Computed values

At the WC level, orthorhombic CsK2Br3 [Immm, No. 71] (at 2 GPa) shows a calculated band gap of 4.43 eV.
At the vdW-DF3-opt2 level, Pb2ZnO2Br2 [C2/m] shows a calculated band gap of 2.27 eV.
According to DFT-HSE06, 2H-YCuO2 [P63/mmc, No. 194] (+1.6% biaxial strain in the (10-10) plane) has a calculated band gap of 3.99 eV. As measured, unstrained YCuO2 (phase not stated) has an optical gap of 3.5 eV.
According to HSE06+D3(BJ), tetragonal Cr3S2 [I4/mmm, No. 139] has a calculated band gap of 0.00 eV.
At the DFT-HSE06 level, tetragonal Pt2Rh [I4/mmm, No. 139] shows a calculated band gap of 0.00 eV.
According to r2SCAN+rVV10, Ir2NiCuAl4 [Cmmm] has a calculated band gap of 0.00 eV.
At the DFT-PBEsol level, rhombohedral Mg2Cd5Te7 [R3m, No. 160] shows a calculated band gap of 0.97 eV.
According to DFT-HSE06, trigonal MgCdSnS3 [P3m1, No. 156] (+0.5% biaxial strain in the (11-20) plane) has a calculated band gap of 1.24 eV.
According to GW (G₀W₀@r2SCAN), tetragonal RbNaTe [P4/nmm, No. 129] has a calculated band gap of 3.62 eV.
At the TM level, orthorhombic La5Ga [Cmmm, No. 65] shows a calculated band gap of 0.00 eV.
According to DFT (LDA), rhombohedral Ga2BiAs [R3m, No. 160] has a calculated band gap of 0.00 eV.
According to GW (G₀W₀@r2SCAN), monoclinic Na2LaBiTeS3 [Pm, No. 6] (+1% uniaxial strain along [001], other dimensions held) has a calculated band gap of 2.77 eV.